Computed values

r2SCAN gives the (312) surface of Ti6InBi [Pm-3] a surface formation energy of 1.68 J/m².
r2SCAN+rVV10 predicts that Sc3Mg3In2 [#160] has a volumetric mass density of 4.14 g/cc, an energy above the convex hull of competing phases of 43 meV/atom, a cohesive energy of the solid of 3.22 eV atom⁻¹ and a D(E_F) of 0.44 per eV per atom.
r2SCAN+rVV10 gives SrMg2N2 [#164] a volumetric mass density of 3.84 g/cc, an energy above the convex hull of competing phases of -41 meV/atom and a cohesive energy of the solid of 3.96 eV atom⁻¹.
r2SCAN+rVV10 gives the (001) face of CrP2O7 [#4] a surface formation energy of 0.86 J/m².
r2SCAN+rVV10 predicts that the (11-20) face of CdI2-type germanium ditelluride has a surface formation energy of 0.14 J/m².
r2SCAN+rVV10 predicts that Li2MgSnS4 [#31] has a theoretical energy gap of 2.84 eV.
G₀W₀@r2SCAN (with r2SCAN's spin-orbit coupling added) predicts that AgMg2AlS4 [I-42m] has a theoretical smallest direct gap from G0W0 with spin-orbit coupling of 4.31 eV and a theoretical E_g,dir − E_g (G0W0+SOC) of 0.24 eV.
r2SCAN predicts that AgHg2AlSe4 [I-42m] has a theoretical energy gap of 0.43 eV.